Calculated properties

[optB88-vdW] TaS2 (space group No. 166), substitutional Sc impurity at the Ta site, Sc doping level: 25%: density of states N(E) averaged over approximately E_F ± 0.4 eV = 0.329 states/eV per atom
[HISS] Au6CuIn2 (space group No. 136): density of states N(E) averaged over approximately E_F ± 0.4 eV = 0.197 states/eV per atom
[optPBE-vdW] Co6Pd (space group No. 166): density of states N(E) averaged over approximately E_F ± 0.4 eV = 1.143 states/eV per atom, spin polarization ratio near the Fermi energy = -66.55 %, largest single-site spin moment (m_max) = 1.718 μ_B
[MGGAC] Pt5GaP (space group No. 123), substitutional Pb impurity at the Ga site, 1/4 substitution: density of states N(E) averaged over approximately E_F ± 0.4 eV = 0.219 states/eV per atom
[HSE12] TiS (space group No. 194), substitutional Se impurity at the S site, Se doping level: 12.5%: density of states N(E) averaged over approximately E_F ± 0.4 eV = 0.334 states/eV per atom
[GGA-PBEsol] Au9Ga2Bi (space group No. 191), substitutional Zn impurity at the Ga site, 1/6 substitution: density of states N(E) averaged over approximately E_F ± 0.4 eV = 0.301 states/eV per atom
[r²SCAN] ScZr3Co8 (space group No. 160), substitutional Lu impurity at the Sc site, 1/4 substitution: density of states N(E) averaged over approximately E_F ± 0.4 eV = 1.207 states/eV per atom
[rev-vdW-DF2] ZrW2MoSe5S3 (space group No. 6): density of states N(E) averaged over approximately E_F ± 0.4 eV = 0.341 states/eV per atom, mixing enthalpy with respect to Pmm2 ZrW2MoS8 and Pmm2 ZrW2MoSe8 = 10.21 meV atom⁻¹
[HSE06] Ta5Ru6Pt (space group No. 12), neutral vacancy on the Ta sublattice (site 2 of 3), simulation box of 24 atoms: density of states N(E) averaged over approximately E_F ± 0.4 eV = 0.428 states/eV per atom
[SG4] Sc3Te4 (space group No. 65), substitutional Br impurity at the Te site (5-fold site), 1/16 substitution: density of states N(E) averaged over approximately E_F ± 0.4 eV = 0.452 states/eV per atom
[r²SCAN] HfZrTi3N5 (space group No. 107), neutral Ti antisite on the Hf site, simulation box of 50 atoms: density of states N(E) averaged over approximately E_F ± 0.4 eV = 0.415 states/eV per atom
[rVV10] TiSnPt2Se8 (space group No. 156), substitutional Ga impurity at the Sn site, 1/4 substitution: density of states N(E) averaged over approximately E_F ± 0.4 eV = 0.333 states/eV per atom
[HSE06] LaRuFeSi2 (space group No. 119): density of states N(E) averaged over approximately E_F ± 0.4 eV = 0.364 states/eV per atom
[r2SCAN+SOC] IrRh2Zn (space group No. 119): density of states N(E) averaged over approximately E_F ± 0.4 eV = 0.756 states/eV per atom
[optB88-vdW] gamma-Nb4N3 (space group I4/mmm), Ce substituting for Nb (4-fold site), 5% Ce: density of states N(E) averaged over approximately E_F ± 0.4 eV = 0.523 states/eV per atom
[r2SCAN+rVV10] IrAl3 (space group No. 194), substitutional Hg impurity at the Al site (3-fold site), Hg doping level: 1.85%: density of states N(E) averaged over approximately E_F ± 0.4 eV = 0.178 states/eV per atom
[MVS] YB4 (space group P4/mbm), Lu substituting for Y, 1 in 8: density of states N(E) averaged over approximately E_F ± 0.4 eV = 0.108 states/eV per atom
[rVV10] LiMn3S4F2 (space group P-3m1), Se substituting for S (3-fold site), 1 in 12: density of states N(E) averaged over approximately E_F ± 0.4 eV = 0.350 states/eV per atom, spin polarization ratio near the Fermi energy = 54.23 %, net μ_spin per cell = 35.79 μ_B, largest single-site spin moment (m_max) = 4.021 μ_B
[r²SCAN] Ta2Nb10Sn3As (space group Pmmm): density of states N(E) averaged over approximately E_F ± 0.4 eV = 0.936 states/eV per atom
[r2SCAN+SOC] Au6Cu7 (space group No. 166), substitutional Li impurity at the Au site (16-fold site), 1/24 substitution: density of states N(E) averaged over approximately E_F ± 0.4 eV = 0.298 states/eV per atom
[GGA-PBEsol] Ti2InN (space group No. 194), substitutional Ta impurity at the Ti site, 1/16 substitution: density of states N(E) averaged over approximately E_F ± 0.4 eV = 0.519 states/eV per atom
[HSE06+D3(BJ)] HfTiSe3Te (space group No. 6), neutral vacancy on the Se sublattice (site 2 of 3), simulation box of 24 atoms: density of states N(E) averaged over approximately E_F ± 0.4 eV = 0.353 states/eV per atom
[r2SCAN+D3(BJ)-ATM] Zr4SnSe5Te5 (space group No. 156), neutral vacancy on the Se sublattice (site 1 of 5), simulation box of 45 atoms: density of states N(E) averaged over approximately E_F ± 0.4 eV = 0.328 states/eV per atom
[HSE06] Ti3WSi8 (space group C222), In substituting for Si (next to 9 Si, 4 Ti and 1 W), 1 in 16: density of states N(E) averaged over approximately E_F ± 0.4 eV = 0.245 states/eV per atom